First-principles data

Calculations on barium at the carbon position in 4H-SiC (on the 2b site with 4 Si neighbours at a mean 1.88 Å) with DD-RSH-CAM yield a distance between Ba and its nearest neighbor Si in the -1 charge state of 2.76 angstrom, a Δr(Ba) from the lattice site, q = -1 of 0.07 angstrom, a distance between Ba and its nearest neighbor Si in the -2 charge state of 2.78 angstrom and a Δr(Ba) from the lattice site, q = -2 of 0.04 angstrom.